dissociation of adsorbed N₂H₄ into adsorbed NH₂NH and H on O-precovered Mo(110) (8.0 O atoms per nm²), slab area 1.12 × 10⁻¹⁴ cm² per cell | r2SCAN+rVV10//rev-vdW-DF2 (remark: the same calculation in rev-vdW-DF2 missed its lab check on clean surfaces' barriers; the barrier may be too high, as the path starts above the reactants' lowest state; any barrier to entering the layer is left out) | energy of the transition state relative to the gas-phase reactant -0.83 eV
the reaction Rh(acac)(cod)* → Rh(cyclo[CH2CH2CHCHCH2CHCHCH])(acac)* + H* on Rh(111) precovered with 3.8 NH per nm², 1.57 nm² cell, acac: acetylacetonate, cod: 1,5-cyclooctadiene | optB88-vdW//rev-vdW-DF2 (remark: the same calculation in rev-vdW-DF2 missed its lab check on clean surfaces' barriers; any barrier to entering the layer is left out) | energy of the transition state relative to the gas-phase reactant -0.96 eV
dissociation of adsorbed C₂H₄ into adsorbed CH₂CH and H on CH₃C-precovered Ir(111) (3.9 CH₃C per nm²), slab area 1.03 × 10⁻¹⁴ cm² per cell | rev-vdW-DF2 (remark: this method missed its lab check on clean surfaces' barriers; any barrier to entering the layer is left out) | energy of the transition state relative to the gas-phase reactant -0.67 eV
reaction Ru(C6H6)(tmm)* → Ru(C6H6)* + tmm* on Ru(0001), tmm: trimethylenemethane | RPBE//rev-vdW-DF2 (remark: the path may rise further; only an estimate, as no saddle converged) | energy of the transition state relative to the gas-phase reactant 2.66 eV